According to r2SCAN+rVV10, N-substituted m-phase HfO$_{2}$ (P21/c) with an anion-site N fraction of 3.12% and a compensating O-vacancy fraction of 1.56% (in its most stable orientation for a coherent match to the (111) plane of the polar polymorph under -2% biaxial strain, Hf$_{32}$O$_{61}$N$_{2}$ supercell) (remark: the monoclinic phase is strongly distorted) has a Hf effective coordination number of 6.4, a mean bond length at Hf sites of 2.111 Å, a N effective coordination number of 3.6, a mean bond length at N sites of 2.121 Å, an O effective coordination number of 3.3 and a mean bond length at O sites of 2.113 Å.
At the r2SCAN level, a Zn atom (neighbours O at 1.89, 2.16, 2.19 and 2.29 Å; H at 1.63 Å; nearest metal In at 2.92 Å; 1.63 Å from the defect) at interstitial H (charge -1; as H on metal; nearest metals Zn at 1.6 Å, In at 2.0 Å, Zn at 3.2 Å, Zn at 3.3 Å and In at 3.7 Å) in amorphous InGaZnO$_{4}$ with a low mass density of 5.53 g cm⁻³ (remark: not checked against measurements; a learned potential made the glass; usually not the lowest form at this charge; without the cell's charged background, about 0.2 eV higher per unit of positive charge; with the core hole its sign may differ) shows an initial-state chemical shift of the Zn 1s binding energy from its mean in the defect-free film of 0.32 eV and a ΔE$_{B}$(Zn 1s, initial state) with respect to the same site in the defect-free cell of 0.09 eV.
At the r2SCAN+rVV10 level, a Cl atom (bonded to Ti; one of 2 alike) of intact adsorbed TiCl4 on hydroxyl-covered monoclinic HfO$_{2}$(-111) with OH densities of 2.3 nm⁻² (terminal) and 2.3 nm⁻² (bridging) (surface coverage 0.76 nm⁻²) (remark: a bond of the surface opens) shows an internuclear distance of the chlorine-titanium bond of 2.26 Å and a perpendicular height above the outermost heavy atom of the adsorbate-free substrate of 1.2 Å.
At the RPBE on rescaled rev-vdW-DF2 geometries level, Ag substituting for one Al atom in the top layer of Al/Ir-terminated IrAl(110) (remark: the same calculation in rev-vdW-DF2 missed its lab check on pure metals) shows an Ag_Al defect formation energy with chemical potentials from solid Ag and solid Al of 2.07 eV and a solute segregation energy (zero at the corresponding site 4.4 Å deep, negative where this site is more stable) of -1.32 eV.
At the rev-vdW-DF2 level, an ordered monolayer of the alkyne C14H26 (R-C≡CH → RCC* + ½ H2, R = dodecyl) on clean Cu(111) single-crystal surface (coverage 3.64 molecules nm⁻², 1 per surface cell) shows a number of gauche defects in the tails of 0 per cell, a mean number of surface anchoring bonds of 4 per molecule and a bond length ⟨r(C_mol–Cu_surf)⟩ of 2.12 Å.
At the ωB97M-V//ωB97X-D3(BJ) level, the gas-phase dissociation GeH2(OH)2 → GeH(OH)2 + H (remark: not checked against measurements) shows a bond cleavage energy at 0 K of 3.46 eV.
At the RPBE ΔSCF on r2SCAN+rVV10 geometries level, a C atom (bonded to 3 H and C; one of 4 alike) of gaseous tetraethoxohafnium (Hf(OEt)4) (in the isolated-molecule limit) (remark: its lab check passed, but lacked some of these elements) shows an E$_{B}$(C 1s) (E$_{vac}$ = 0, calibrated to one experimental line) of 290.30 eV and a C 1s core-level shift with respect to C bound to 4 H atoms in gaseous CH$_{4}$ of -0.54 eV.
At the ωB97M-V//ωB97X-D3(BJ) level, the reaction InH$_{2}$(NH$_{2}$)(g) + e⁻ → InH$_{2}$⁻(g) + NH$_{2}$(g) (remark: not checked against measurements) shows a thermodynamic threshold energy at 0 K of 1.94 eV.
At the ωB97X-D3(BJ) level, gaseous MoF4Cl2 (name: dichlorotetrafluoromolybdenum) shows a Mo Hirshfeld charge of 0.99 e, a q$_{Hirshfeld}$ per F atom of -0.19 e and a q$_{Hirshfeld}$ per Cl atom of -0.11 e.
According to r2SCAN, a Zn atom (neighbours O at 1.94, 1.95, 1.98 and 2.00 Å; nearest metal Zn at 2.70 Å; 4.2 Å from the defect) at an O vacancy (charge +1; the missing O was bonded to 2 Ga and 1 Zn; nearest metals Ga at 1.4 Å, Ga at 1.7 Å, Zn at 2.6 Å, Zn at 3.1 Å and Zn at 3.2 Å) in non-crystalline Ga-Zn oxide of metal composition Ga:Zn = 1:5 (remark: not checked against measurements; a learned potential made the glass; the structure isn't a minimum in HSE06; the isotropic part lacks core polarization; this form is never the stable one in HSE06) has an isotropic ⁶⁷Zn hyperfine coupling constant of 6.5 MHz, a smallest-magnitude principal value of the ⁶⁷Zn hyperfine tensor of 4.4 MHz, a ⁶⁷Zn hyperfine principal value (intermediate in magnitude) of 5.2 MHz and a largest-magnitude principal value of the ⁶⁷Zn hyperfine tensor of 9.8 MHz.
According to binary-encounter-Bethe (BEB) theory on Hartree-Fock orbitals with an ωB97M-V threshold, gaseous SnMe3(NSi2H6) (name: (disilylamido)trimethyltin) (remark: not checked against measurements) has a total cross section for ionization by electron impact at 70 eV of 22.4 Å², a total cross section for ionization by electron impact at 100 eV of 21.3 Å², a total cross section for ionization by electron impact at 200 eV of 16.3 Å², a total cross section for ionization by electron impact at 500 eV of 9.31 Å² and a total cross section for ionization by electron impact at 1000 eV of 5.57 Å².
According to PBEsol, ZrO$_{2}$:In (Pca2₁, 6.25% cation-site substitution, 1.56% of O sites vacant for charge balance) ((111) film, -2% biaxial strain, Zr$_{30}$In$_{2}$O$_{63}$ SQS cell, single domain, axis 1 = long axis, axis 3 ∥ P (fluorite reference)) (remark: not checked against measurements) has an elastic constant C$_{44}$ of 77 GPa, an elastic constant C$_{55}$ of 80 GPa and an elastic constant C$_{66}$ of 110 GPa.
According to rev-vdW-DF2, the band of the scissor of NH2 bonded to two Si (one mode per cell) at the reacting site after the step N-H* + MoF6 → N-MoF5* + HF on NH$_{2}$/NH-terminated β-Si$_{3}$N$_{4}$(0001) (6.0 NH$_{2}$ nm⁻², 6.0 NH nm⁻²) (cell area 1.5 nm²) (remark: such values missed their lab check in r2SCAN+rVV10; the product may have lower forms) has a harmonic wavenumber of 1545 cm⁻¹.
At the r2SCAN+rVV10 level, AlN in the wurtzite structure ((0001) film, +2% epitaxial strain) (remark: not checked against measurements) shows an ε$_{⊥}$(0) relative to c at fixed strain of 8.11 and an ε$_{33}$^S (static) of 9.54.
According to r2SCAN+rVV10//rev-vdW-DF2, the AlCl adsorbate on Ru(0001) (remark: the same calculation in rev-vdW-DF2 missed its lab check on binding energies) has a ΔG$_{ads}$ (harmonic approximation, 200 °C, 10 Pa) of -2.41 eV, a ΔG$_{ads}$ (harmonic approximation, 300 °C, 10 Pa) of -2.19 eV and a ΔG$_{ads}$ (harmonic approximation, 400 °C, 10 Pa) of -1.96 eV.
According to HSE06 (relaxed in HSE06), the N_O defect in a-In-Ga-Zn-O with a cation ratio of In:Ga:Zn = 1:3:2 (threefold O site in the pristine host, with Ga at 1.84 Å, Zn at 1.89 Å and In at 2.16 Å) (remark: a learned potential made the glass; not checked against measurements, and a related check on crystals missed; one site in one model; may include the glass's own relaxation) has a (0/1+) CTL below the CBM of 1.46 eV, a (1−/0) CTL below the CBM of 0.78 eV, a (1−/1+) CTL above the VBM of 1.71 eV, a (0/1+) CTL above the VBM of 1.37 eV and a (1−/0) CTL above the VBM of 2.05 eV.
According to transition-state theory on r2SCAN-D4//PBE0-D3(BJ), the gas-phase reaction In(nBu)Cl2 → InHCl2 + C4H8 (C4H8: 1-butene) (remark: not checked against measurements) has a log10 of the first-order rate coefficient at the high-pressure limit, in s⁻¹, at 200 °C of -7.1, a log10 of the first-order rate coefficient at the high-pressure limit, in s⁻¹, at 300 °C of -3.6 and a log10 of the first-order rate coefficient at the high-pressure limit, in s⁻¹, at 400 °C of -1.1.
At the r2SCAN+rVV10 level, a surface Ru atom (bonded to 6 Al and 4 Ru, and to 2 C of the adsorbate; 0.2 Å above the adsorbate-free surface's top heavy atom) beside intact adsorbed hexafluoroacetylacetone (enol) on bare RuAl(110) (coverage 1.00 per nm²) shows a minimum Ru–Al bond length of 2.52 Å, a longest Ru–Al bond length of 2.70 Å, a Ru-Ru bond length (min) of 2.95 Å, a maximum Ru–Ru bond length of 3.09 Å, a minimum Ru–C bond distance to the adsorbed species of 2.13 Å and a longest Ru–C(ads) bond length of 2.18 Å.
At the LAK on r2SCAN geometries level, a Zn atom (bonded to 4 O; 2.66 Å from the defect) at interstitial H (charge +1; as a hydroxyl; nearest metals Zn at 2.4 Å, Zn at 2.5 Å, Zn at 2.5 Å, Zn at 2.6 Å and Zn at 2.7 Å) in non-crystalline In-Zn oxide of metal composition In:Zn = 1:5 (remark: such values missed their lab check; a learned potential made the glass; includes a lasting rearrangement of the glass) shows a zinc-67 quadrupolar coupling C_Q of 28.5 MHz.
At the r2SCAN + SOC + Boltzmann transport with a constant mean free path level, Y$_{4}$Co$_{3}$Ga$_{16}$ (space group No. 123) (cell and coordinates from the r²SCAN meta-GGA) (remark: not checked against measurements) shows a relative resistivity change in a transverse magnetic field (orbital effect, averaged over three axes, B times mean free path of 100 T nm) of 2.2 %, a relative resistivity change in a transverse magnetic field (orbital effect, averaged over three axes, B times mean free path of 1000 T nm) of 75 %, an orbital magnetoresistance with field parallel to current (average of three axes, B times mean free path = 100 T nm) of 1.5 % and an orbital magnetoresistance with field parallel to current (average of three axes, B times mean free path = 1000 T nm) of 28 %.
According to r2SCAN, wurtzite Al$_{0.67}$Sc$_{0.33}$N with 8.33% La on the cation sublattice ((0001) film, -2% epitaxial strain, one Al$_{28}$Sc$_{16}$La$_{4}$N$_{48}$ SQS supercell) (remark: the same calculation in r2SCAN+rVV10 missed its lab check) has a thickness-mode electromechanical coupling coefficient kt² of 10.1 %.
At the PBE0-D3(BJ) level, the gas-phase reaction Co(EtCp)2 + H2O → Co(EtCp)(OH) + EtCpH (remark: not checked against measurements; a ground state's spin is unsure) shows a heat of reaction at 298 K (ΔH, negative if exothermic) of 96.4 kJ/mol and a ΔrS(298 K, 1 bar) of 76 J/(mol K).
According to RPBE//rev-vdW-DF2, the reaction CH2CNHCH2* → CH2CNHCH* + H* on Co(0001) has a reaction barrier measured from the adsorbed reactant of 0.47 eV.
At the r2SCAN (VASP) level, substitutional Zr on the Au site at the (111) intrinsic stacking fault in Au (space group No. 225) shows a QTAIM charge of Zr in the site adjacent to the fault plane of 1.9 e, a d$_{min}$(Zr–Au) at the site closest to the fault plane of 2.906 Å, an off-center displacement of Zr at the site closest to the fault plane of 0.01 Å, a net atomic charge of Zr from Bader analysis, far from the fault of 1.9 e, a minimum Zr–Au distance far from the fault plane of 2.905 Å and an off-center displacement of Zr far from the fault of 0.00 Å.